At the DFT-HSE06 level, Hg_Na in Sn2ZnNa2S6 (Fdd2, no. 43) (1 in 8) shows a calculated widest DOS gap near the Fermi level EF of 1.400 eV, a calculated HOMO-LUMO energy gap ΔEHL of 0.633 eV, a total magnetic moment per cell of 1 Bohr magnetons and a maximum local spin moment of 0.340 Bohr magnetons. In the lab, undoped Sn2ZnNa2S6 (orthorhombic, Fdd2) shows a band gap of 2.71 eV.
According to DFT-HSE06, MgMn2P2O8F2 (P1) has a calculated widest DOS gap near the Fermi level EF of 3.361 eV, a calculated HOMO-LUMO energy gap ΔEHL of 3.361 eV and a maximum local spin moment of 3.467 Bohr magnetons.
According to DD-RSH-CAM, Hg_Zn (next to 4 S) in ordered ZnS0.75Te0.25 (P-4m2, no. 115) (1 in 16) has a calculated widest DOS gap near the Fermi level EF of 2.314 eV and a calculated HOMO-LUMO energy gap ΔEHL of 2.314 eV.
According to B1WC, neutral V_P (site 2 of 4) in Al5GaP6 (R3, no. 146) (48-atom cell) has a calculated widest DOS gap near the Fermi level EF of 1.368 eV, a calculated HOMO-LUMO energy gap ΔEHL of 0.785 eV, a total magnetic moment per cell of 1 Bohr magnetons and a maximum local spin moment of 0.128 Bohr magnetons.